Calculated properties

TaMo3Se8 in Pm, As substituting for Se (site 7 of 8), 6.25% As / optB88-vdW (remark: doubtful: the average over energy may be far from the value at the Fermi level itself, and can even change the other way) / DOS within ~0.4 eV of E_F 0.406 states/eV per atom